Calculated properties

compound  space group  case  method  remark  CBM effective mass [m0]
P<sub>4</sub>Se<sub>3</sub>S<sub>3</sub>  No. 4  -  r2SCAN+D3(BJ)  -  1.40
In2ZrCl6  C2/m  -  r²SCAN  -  0.92
MgSn<sub>3</sub>O<sub>4</sub>  No. 12  2D slab, 1 layer  r²SCAN  -  0.75
SnGeS2Se2  P21/m  sheet, 2 layers  rev-vdW-DF2  doubtful  0.31
CrGaS<sub>3</sub>  No. 36  -  rev-vdW-DF2  -  0.99
AgIBr<sub>2</sub>  No. 12  -  rMGGAC  doubtful  0.47
Li2MgZrSe4  P2/m  -  HSE  -  0.42
NaAlSnPbO<sub>6</sub>  No. 146  -  r²SCAN  -  0.28